Within DFT-r2SCAN, Ba<sub>2</sub>Au<sub>2</sub>Zn<sub>3</sub> (space group C2/m) is found to have a field gradient Vzz (Ba) of -14.7 ×10²¹ V/m², a field gradient's asymmetry (Ba) of 0.56, a quadrupole coupling size (Ba) of 84.2 MHz and a highest NQR line (Ba) of 44.2 MHz.
BaFe<sub>2</sub>S<sub>3</sub> (space group Pm) was studied in DFT-r2SCAN, where its shear modulus equals 19.9 GPa, its Young's modulus equals 51.4 GPa, its Poisson ratio equals 0.29, its density equals 4.25 g/cm³, its hydrostatic bulk modulus equals 38.1 GPa and its universal anisotropy index equals 0.60.
Within DFT-r2SCAN, ErNiGa4 (space group Cmcm) is found to have a unscreened plasma energy of free electrons of 4.88 eV, a least unscreened plasma energy over polarisations of 3.68 eV, a lowest plasmon of 14.73 eV, a plasmonic quality −ε1/ε2 at 633 nm of 0.11, a sunlight absorbed by an opaque piece of 36 % and a daylight through a 10 nm film of 16 %.
FeInZrSe₃ (space group Cmcm) was studied in DFT-r2SCAN, where its electrons per atom (filled shells, Se 4p) equals 4.6 and its band centre from the Fermi level (filled shells, Se 4p) equals -3.81 eV.
Within DFT-r2SCAN, ScMn3Si2 (space group P6/mmm) is found to have a volume of 15 Å³/atom.
C<sub>12</sub>H<sub>12</sub>Br<sub>4</sub>O<sub>2</sub> (space group C2/c) was studied in r2SCAN+rVV10, where its mean electron mass equals 9.30 m_e.
Within DFT-HSE06, Ba<sub>2</sub>FeO<sub>4</sub> (space group P2<sub>1</sub>/c) is found to have a theoretical band gap of 2.5 eV.
BaPd<sub>4</sub>Si<sub>2</sub> (space group P4<sub>2</sub>/mnm) was studied in DFT-r2SCAN, where its mean Bader basin volume (Ba) equals 22.3 Å³, its mean Bader basin volume (Pd) equals 18.4 Å³ and its mean Bader basin volume (Si) equals 14.5 Å³.
Within GW (G₀W₀@r2SCAN), Li<sub>2</sub>MnBr<sub>4</sub> (space group Cmmm) is found to have a theoretical least direct gap of 5.66 eV, a theoretical band gap with spin-orbit coupling of 5.63 eV, a quasiparticle weight at valence top of 0.79 and a quasiparticle weight at conduction bottom of 0.74.
Within DFT-r2SCAN, Sc<sub>3</sub>Pd<sub>3</sub>Zn<sub>2</sub> (space group P6<sub>3</sub>/mcm) is found to have a quadrupole coupling size (Pd) of 111 MHz, a highest NQR line (Pd) of 33.2 MHz, a field gradient Vzz (Zn) of 0.35 ×10²¹ V/m², a field gradient's asymmetry (Zn) of 0.00, a quadrupole coupling size (Zn) of 1.02 MHz and a highest NQR line (Zn) of 0.307 MHz.
Within DFT-r2SCAN, CaAuInAl (space group Amm2) is found to have a states at the Fermi level per eV per atom of its element (Ca 3d) of 0.31, a states at the Fermi level per eV per atom of its element (Au 5d) of 0.047, a states at the Fermi level per eV per atom of its element (In 5s) of 0.033, a states at the Fermi level per eV per atom of its element (In 5p) of 0.32 and a states at the Fermi level per eV per atom of its element (Al 3p) of 0.25.
Na<sub>3</sub>Y<sub>2</sub>MnSe<sub>6</sub> (space group C2/m) was studied in DFT-r2SCAN, where its states at the Fermi level per eV per atom of its element (Y 4d) equals 0.039, its states at the Fermi level per eV per atom of its element (Mn 3d) equals 0.42 and its states at the Fermi level per eV per atom of its element (Se 4p) equals 0.22.